the gas-phase dissociation SiMe(vinyl)⁺ → SiMe + C2H3⁺; ωB97M-V//ωB97X-D3(BJ) (remark: not checked against measurements); dissociation energy at 0 K: 4.43 eV